Simulation summary

At the LAK on r2SCAN geometries level, an In atom (bonded to 5 O; 3.54 Å from the defect) at an O vacancy (charge +2; the missing O was bonded to 1 In and 3 Zn; nearest metals In at 2.0 Å, Zn at 2.0 Å, Zn at 2.3 Å, Zn at 3.1 Å and Zn at 3.2 Å) in low-density amorphous structure of InGaZnO4 at 4.75 grams per cubic centimetre (remark: such values missed their lab check, which had only other elements; a learned potential made the glass; the sign means little, as η is near 1) shows a ¹¹⁵In NMR quadrupolar coupling parameter C_Q of -208 MHz.